| compound | case | functional | shortest bond from adsorbate C to surface Ti [Å] | largest change in Si-C bond length on adsorption [Å] | largest change in Si-N bond length on adsorption [Å] |
|---|---|---|---|---|---|
| SiMe3(NHSiMe3) adsorbed on chlorinated rutile TiO2(110), with 2.6 terminal Cl and 2.6 bridging Cl per nm² | molecularly adsorbed at 0.87 per nm² | r2SCAN+rVV10 | 2.81 | 0.035 | -0.013 |